Calculated properties

Cs3Rb2CuBi2 in R-3m by GGA-PBEsol => stiffness matrix element C33 34.44 GPa, stiffness matrix element C44 3.69 GPa, highest Γ-point phonon frequency of the simulation cell 210.4 1/cm, isotropic Poisson ratio (VRH) 0.304, polycrystalline longitudinal sound velocity 2.045 km/s, transverse wave speed c_T in a polycrystalline solid 1.084 km/s
RuCo5Cu2 in P-6m2, hexagonal, Mn_Co (site 2 of 3), 20% Mn substitution by mBEEF => density of states N(E) averaged over approximately E_F ± 0.4 eV 0.777 states/eV per atom, degree of spin polarisation around E_F -33.02 %, total spin magnetic moment of the cell 10.93 Bohr magnetons, largest on-site spin moment 3.266 Bohr magnetons
Ca2Zn7Ga in P-4m2 by HSE => bulk modulus K 51 GPa
Pt2CuAl in P4/mmm, tetragonal, Ag_Cu, 1 out of 8 by GGA-PBEsol => ΔE_sub 0.8 eV
Sr2YSbO6 in R-3, rhombohedral, (11-20) surface, film 8.8 angstroms in thickness by r²SCAN => calculated minimum vertical band gap 2.866 eV
Fe6Co5Ni, (10-10)-oriented film, film thickness ~10 Å, {211}-oriented with respect to the parent cubic axes, Ru in place of the outermost Fe by r²SCAN (remark: doubtful: this method may have relaxed the cell to another structure than the given one) => density of states N(E) averaged over approximately E_F ± 0.2 eV 0.641 states/eV per atom, degree of spin polarisation around E_F -55.52 %, largest on-site spin moment 3.096 Bohr magnetons
W2Mo5CrN8 in P3m1 by PET-OMat-S (machine-learned potential) => stiffness matrix element C44 190.5 GPa, isotropic Poisson ratio (VRH) 0.252
Ga5N4As in R3m, rhombohedral, P_N (site 2 of 4), 1 out of 16 by HSE => ΔE_sub 1.2 eV